Within PBEsol, NaLa2FeO6 (space group R-3) (+2% biaxial strain in (11-20), no Poisson relaxation) is found to have a magnetic moment per atom of 0.30 μB per atom.
Within LDA, 4H-GeC (+2% biaxial strain in (0001), no Poisson relaxation) is found to have a lowest ω_opt(Γ) (< 0 if imaginary) of 123.6 cm⁻¹.
Within PBEsol, cubic sodium tungsten bronze Na3W4O12 (space group Im-3m) is found to have a DOS near EF (about ±0.4 eV) of 0.171 states/eV per atom.
Pb3SnZr2O9 (space group Cmmm) was studied in LAK, where its calculated E_gap equals 3.21 eV.
TlGaPAs (space group Pmm2) (-1% strain applied along the [001] axis) was studied in PBEsol, where its unit-cell edge length a equals 4.095 Å, its b-axis lattice constant equals 4.137 Å, its length of lattice vector c equals 5.825 Å, its ρ equals 6.394 g/cc, its avg. NN distance rNN equals 2.464 Å and its shortest Ga–neighbor distance in the first coordination shell equals 2.404 Å.
Within SevenNet-0 (machine-learned potential), Mg2Co3O5 (space group I-4m2) is found to have a cell volume per atom of 12.3 Å³ per atom.
PdAuAg6 (space group P4/mmm) (ε_biax = -1.6% in the (001) plane) was studied in LDA, where its DOS near EF (about ±0.2 eV) equals 0.220 states/eV per atom.
Within LDA, WSnSe4 (space group P-6m2) (in the WSnS4 lattice) is found to have a DOS near EF (about ±0.2 eV) of 0.397 states/eV per atom.
ordered CsCl0.5Br0.5 (space group R-3m) was studied in r2SCAN (remark: without LO-TO splitting), where its highest-frequency Γ mode without LO–TO splitting equals 114 cm⁻¹.
K2HgTiTe4 (space group I-42m) was studied in mBJ, where its calculated E_gap equals 1.53 eV.
Within PBE, BaSrZr2S6 (space group P-6m2) is found to have a cell volume per atom of 25.6 Å³ per atom.
Within rev-vdW-DF2, GeAs2STe3 (space group R3m) (remark: doubtful: the gap is so narrow that the bands may be crossed or inverted) is found to have a calculated E_gap of 0.05 eV.